Computed values

TiPd₄Zn₂Ga [P4/mmm, #123] by r2SCAN → interband contribution to ε_2 at 0.5 eV 41, interband contribution to ε_2 at 0.75 eV 33, interband contribution to ε_2 at 1 eV 23, interband contribution to ε_2 at 1.25 eV 20, interband contribution to ε_2 at 1.5 eV 17, interband contribution to ε_2 at 2 eV 23
Ga12Al6Ge [R-3] by r2SCAN → interband contribution to ε_2 at 3 eV 14, interband contribution to ε_2 at 5 eV 2.7
CaYNi₂As₂ [P3̄m1, #164] by r2SCAN → interband contribution to ε_2 at 0.5 eV 26, interband contribution to ε_2 at 0.75 eV 39, interband contribution to ε_2 at 1 eV 21, interband contribution to ε_2 at 1.25 eV 13, interband contribution to ε_2 at 1.5 eV 11, interband contribution to ε_2 at 2 eV 9.3
MnAu₃ [I4/mmm, #139] by r2SCAN → interband contribution to ε_2 at 0.5 eV 74, interband contribution to ε_2 at 0.75 eV 41, interband contribution to ε_2 at 1 eV 29, interband contribution to ε_2 at 1.25 eV 26, interband contribution to ε_2 at 1.5 eV 19, interband contribution to ε_2 at 2 eV 17